First-principles data

HSE06 ΔSCF on r2SCAN+rVV10 geometries predicts that a C atom (in C6H15O3Si; bonded to 2 H, O and C; C-O 1.49 Å, C-C 1.50 Å) of reacted Si(OEt)4 (split into C6H15O3Si (on Hf and O) and C2H5O (on Hf)) on bare, unpassivated (001) surface of the monoclinic polymorph of HfO$_{2}$ (adsorbed at an areal density of 0.95/nm²) (remark: its lab check passed, but had no case like this; the surface is metastable, as it has a lower form; other products may be lower) has a binding energy E$_{b}$ of the carbon 1s level with respect to the vacuum level of the surface without adsorbates (calibrated to one measured line) of 293.02 eV.

HSE06 hybrid DFT predicts that a pair made of substitutional Si on the In site and the In vacancy in cubic InP in F$\bar{4}$3m (lowest-energy configuration for each charge state) has a charge-state transition level (-/2-) referenced to the VBM of 0.72 eV, a linear pressure coefficient of ε(-1/-2) − E$_{VBM}$ of -28 meV/GPa and a pressure derivative of the (-1/-2) level depth below the conduction-band minimum of 116 meV/GPa.

rev-vdW-DF2 gives SiHI2 adsorbed on Si-terminated NiSi2(111) precovered with 1.7 PF3 per nm² (1.15 nm² cell) (remark: an adsorbed state may be short-lived) a total net Bader charge summed over the adsorbate atoms of -0.18 e, a change in work function due to adsorption of 0.26 eV and a harmonic ν$_{max}$ of the adsorbate of 2104 1/cm.

BEEF-vdW on rev-vdW-DF2 geometries gives an ordered monolayer of the carboxylic acid C13H26O2 (R-COOH → RCOO* + ½ H2, R = dodecyl) on clean W(110) (molecules packed at 4.72 per nm², 1 to a cell) (remark: not checked against measurements; a carboxylate has bent over, and binds through its carbon too) a monolayer formation energy per molecule from the uncoated substrate and the vapor (negative values favorable) of -2.37 eV.

HSE06 on r2SCAN+rVV10 geometries gives the antipolar Pbca phase of HfO$_{2}$ with Sc and P substituted on 9.38% and 9.38% of the cation sites, respectively (fully relaxed Hf$_{26}$Sc$_{3}$P$_{3}$O$_{64}$ supercell, one special quasi-random structure) (remark: not checked against measurements) an offset of the highest occupied level from that of the polar Pca2_1 phase, aligned at the anions of -0.07 eV and a conduction band edge relative to that of the polar Pca21 phase, with levels aligned at the anions of -0.18 eV.

r2SCAN meta-GGA gives Cl on O's site in amorphous In-Ga-Zn oxide (In:Ga:Zn = 3:1:1) (charge +1, as a chloride ion, with Cl bonded to Ga at 2.23 Å, In at 2.69 Å) (remark: a learned potential made the glass) a highest local vibrational mode frequency of the defect (harmonic, frozen host) of 307 1/cm and an AIM charge q(Cl) of that atom of -0.61 e.

r2SCAN meta-GGA gives a Zn atom (bonded to 3 O; to 4 O without the defect; 2.24 Å from the defect) at an O vacancy (charge +2; the missing O was bonded to 4 Zn; nearest metals Zn at 2.2 Å, Zn at 2.2 Å, Zn at 2.3 Å, Zn at 2.6 Å and In at 2.9 Å) in amorphous indium zinc oxide with an atomic In:Zn ratio of 1:5 (remark: not checked against measurements; a learned potential made the glass; without the cell's charged background, about 0.2 eV higher per unit of positive charge; with the core hole its sign may differ) a Zn 1s binding energy shift without final-state effects, relative to the Zn average in the defect-free film of 0.72 eV and a change in the atom's initial-state Zn 1s binding energy on introducing the defect of 0.67 eV.

G0W0@ωB97X-D3(BJ)//ωB97X-D3(BJ) predicts that gaseous SnH(NH2)3 (name: triamidohydridotin) has a negative of the energy of occupied level 1 relative to vacuum, counted from the highest, degenerate levels grouped of 9.3 eV.

PBE0-D3(BJ) on r2SCAN+rVV10 geometries gives amorphous-phase SnO$_{2}$ (across 5 models of 105 atoms each) (remark: a learned potential made the glass) a calculated median HOMO–LUMO gap at the Γ point, tail states included of 2.98 eV.

r2SCAN meta-GGA gives Mg solute atom in the Σ9 (221)/[1$\bar{1}$0] symmetric tilt GB of face-centred cubic Ir (replacing Ir at the most compressed boundary site, coverage of one solute atom per 0.89 nm²) (remark: this method missed its lab check) an E$_{seg}$ vs. substitutional solute in bulk Ir (E$_{seg}$ < 0: segregation favored) of 0.08 eV.

transition-state theory on HSE06//r2SCAN+rVV10 with r2SCAN+rVV10's prefactor gives an isolated Pt atom adsorbed on the basal plane of single-layer 1T-PtS$_{2}$ (remark: the same calculation in r2SCAN+rVV10 missed its lab check on barriers) a jump rate per path along the easiest diffusion direction at 25 °C of 4.1e+08 s⁻¹, a jump rate per path along the easiest diffusion direction at 100 °C of 2.3e+09 s⁻¹, a jump rate per path along the easiest diffusion direction at 250 °C of 1.6e+10 s⁻¹ and a jump rate per path along the easiest diffusion direction at 400 °C of 4.8e+10 s⁻¹.

optB88-vdW//rev-vdW-DF2 gives the reaction Si2Cl6* → 2 SiCl3* on Si-terminated tetragonal MoSi2(112) precovered with 16.9 Si per nm² (1.24 nm² cell) (remark: the same calculation in rev-vdW-DF2 missed its lab check on clean surfaces' barriers; the layer has a lower arrangement that the search missed; the surface itself rearranges; counts from the reactant's rearranged layer; a lower path, on which other bonds change too, may exist; DFT didn't follow the whole path) an apparent activation energy relative to the gas-phase reactant of -0.03 eV.

r2SCAN on PBEsol geometries predicts that C atoms randomly occupying interstitial sites in NiAl in Pm$\bar{3}$m (6.1 for every 100 lattice sites, starting position chosen with an ML potential) (remark: the interstitials may not be on their most stable site; many interstitials left their starting site) has a ΔE/interstitial, DFT-search starting site minus original starting site of 0.02 eV.

DD-PBE0 on HSE06 geometries predicts that substitutional Ir on the Si site in 3C-SiC (polytype 3C, defect charge 0, total spin 1/2, point group close to Cs) (remark: probably depends on the cell's size) has a total spin population on the C atoms of 0.36 electrons, a total spin population on the Ir atoms of 0.21 electrons and a total spin population on the Si atoms of 0.43 electrons.

HSE06 on r2SCAN geometries gives an O atom (bonded to 1 In, 2 Ga and 1 Zn; 3.80 Å from the defect) at an O vacancy (charge +2; the missing O was bonded to 1 In and 1 Ga; nearest metals In at 2.3 Å, Zn at 2.9 Å, Ga at 3.1 Å, In at 3.2 Å and In at 3.3 Å) in InGaZnO$_{4}$ quenched into the amorphous state at 3 K ps⁻¹ (remark: such values missed their lab check; a learned potential made the glass; includes a lasting rearrangement of the glass) an oxygen-17 quadrupolar coupling C_Q of -1.93 MHz.

r2SCAN meta-GGA predicts that Bi at the bcc Mo Σ17 (530)[001] symmetric tilt grain boundary (Mo substitutional site, 3.0 Å off the boundary plane, 1 solute/0.87 nm²) (remark: this method missed its lab check) has an E$_{seg}$ vs. substitutional solute in bulk Mo (E$_{seg}$ < 0: segregation favored) of -0.97 eV.